Computed values

We ran PET-OMAD-S (machine-learned potential) on C5Si3 (Cm) and found that its lowest optical-branch frequency at the BZ center (negative for an imaginary mode) is 264.9 cm-1.
When Cd5HgZn2S8 (P3m1) is calculated with PBEsol, the K0 is 64 GPa.
We ran r²SCAN on 3R-silver aluminum oxide ((10-10) plane strained biaxially by -0.75%) and found that its strain energy per atom is 1.907 meV atom⁻¹ and its ⟨σ∥⟩ (tension positive) is -3.458 GPa.
We ran optB88-vdW on TiCo4Ag3 (I4/mmm) (remark: doubtful: it includes the strain energy of another functional's geometry) and found that its ΔHf is 0.26 eV/atom.
When WRh2Cu (Pmmm) is calculated with SOGGA11, the lowest optical-branch frequency at the BZ center (negative for an imaginary mode) is 86.42 cm-1.
We ran MACE-MPA-0 (machine-learned potential) on LuTaN2O (Ima2) (remark: doubtful; without LO-TO splitting) and found that its highest Γ-point phonon frequency is 893 cm-1.
We ran LDA on Cd2Zn4S2TeSe3 (C2) (remark: doubtful: it includes the strain energy of another functional's geometry) and found that its ΔHf is -0.60 eV/atom.
We ran r²SCAN on ReRh3 (P63/mmc) and found that its V/N is 13.9 Å3/atom.
When MgHg2Se2Te (Imm2) is calculated with r²SCAN (remark: without LO-TO splitting), the highest Γ-point phonon frequency is 278 cm-1.
We ran SevenNet-0 (machine-learned potential) on CuPt-ordered GaAlAs2 ((0001) plane strained biaxially by -0.75%) and found that its strain energy per atom is 1.039 meV atom⁻¹ and its ⟨σ∥⟩ (tension positive) is -0.958 GPa.
We ran r²SCAN on SrGa4Se7 (C2/c) and found that its average distance from the Se site to its first coordination shell is 2.414 Å.
We ran PBEsol on BaGaNbO5 (C2/c) and found that its ΔHf is -2.64 eV/atom.